Task: estimate the DFT-PBEsol result for RhAlF6 (space group R-3) (-1.5% strain applied along the [1-100] axis).
Answer: strain-induced change in total energy 0.525 meV atom⁻¹ and applied uniaxial stress (σ > 0 for tension) -1.002 GPa

Q: What does DFT-PBEsol give for Ta2Mo2CN3 (space group Pm)?
A: The Debye temperature (elastic) is 674.0 K.

Task: estimate the PBEsol+D3 result for GaSnSe3 (space group P-31m) (+1.5% biaxial strain in the (0001) plane).
Answer: calculated VBM–CBM gap 0.00 eV

Q: What does SevenNet-l3i5 (machine-learned potential) give for Al3WTa2 (space group R-3m)?
A: The mean atomic volume is 16.3 Å³ per atom.

Q: What does rev-vdW-DF2 give for PbK2Br4 (space group C2/m) (remark: doubtful: it relaxed to a cell whose proportions differ from the given one's by over 8%)?
A: The E_f is -1.68 eV per atom.

Task: estimate the DFT-r2SCAN result for ZrCa6Se8 (space group Fm-3m) (-0.75% (001) biaxial strain).
Answer: calculated VBM–CBM gap 2.02 eV

Q: What does PET-OMat-S (machine-learned potential) give for Fe2CoPb (space group F-43m)?
A: The E_f is 0.37 eV per atom.

Q: What does PET-OMat-S (machine-learned potential) give for AuAgMg4Eu2 (space group Amm2)?
A: The incompressibility is 38 GPa.

Q: What does DFT-PBEsol give for HgCdMg2Te4 (space group P3m1) ((0001) plane strained biaxially by +2%, remaining dimensions unchanged) (remark: without LO-TO splitting)?
A: The top zone-centre optical mode is 250 cm-1.

Q: What does DFT-HSE06 give for PtCoRuW (space group Pmmm) (in the WRuCoNi lattice)?
A: The electronic DOS in a window of about ±0.2 eV centered on the Fermi energy is 0.420 states/eV per atom, the spin polarization near EF is 30.56 % and the largest local magnetic moment (spin contribution) is 1.853 μB.

Task: estimate the DFT-HSE06 result for Sc3Rh2Ag (space group P4/mmm) (remark: doubtful).
Answer: electronic DOS in a window of about ±0.2 eV centered on the Fermi energy 0.293 states/eV per atom

Task: estimate the DFT (LDA) result for In7AlSb8 (space group F-43m).
Answer: E_f -0.12 eV per atom

Q: What does DFT (LDA) give for NaCdP (space group P4/nmm)?
A: The mean atomic volume is 20.7 Å³ per atom.

Q: What does vdW-DF3-opt1 give for Ga2Al2Cr (space group Fmmm)?
A: The incompressibility is 96 GPa.

Task: estimate the DFT-PBEsol result for GaZnHfMg (space group Pmmm) (+1.5% (010) biaxial strain).
Answer: lowest Γ-point phonon frequency excluding acoustic modes (imaginary reported as negative) 116.0 cm-1

Q: What does WC give for AuKC2 (space group P42/mmc) (+1.2% (001) biaxial strain)?
A: The mean atomic volume is 25.1 Å³ per atom.

Q: What does DFT-HSE06 give for InGa3S6 (space group R3)?
A: The calculated Eg (direct) is 1.599 eV.

Task: estimate the PET-OMat-S (machine-learned potential) result for CuCo2Ti3 (space group P4/mmm) ((001) plane strained biaxially by +3%, remaining dimensions unchanged).
Answer: strain-induced change in total energy 22.30 meV atom⁻¹ and direction-averaged in-plane stress σip (positive for tension) 8.409 GPa

Q: What does PET-OMAD-S (machine-learned potential) give for YLi2SbTeSe3 (space group Pm)?
A: The mean atomic volume is 23.7 Å³ per atom.

Q: What does DFT-PBEsol give for Pb2SiGe3 (space group P3m1)?
A: The mean atomic volume is 27.9 Å³ per atom.

Q: What does DFT-HSE06 give for GaAgAu2 (space group R-3m)?
A: The electronic DOS in a window of about ±0.2 eV centered on the Fermi energy is 0.199 states/eV per atom and the mean magnitude of the group velocity on the Fermi surface is 12.51 10⁵ m/s.

Task: estimate the rSCAN result for Pd2AuMg (space group P4/mmm) (remark: doubtful: it includes the strain energy of another functional's geometry).
Answer: E_f -0.55 eV per atom

Q: What does DFT-r2SCAN give for AlCuNiTi (space group F-43m) ((001) plane strained biaxially by +1%, remaining dimensions unchanged) (remark: without LO-TO splitting)?
A: The top zone-centre optical mode is 310 cm-1.

Q: What does HSEsol give for GaP (space group Pa-3)?
A: The calculated VBM–CBM gap is 0.81 eV.
Experimentally, GaP (sphalerite, F-43m) has a band gap of 2.24 eV (298 K).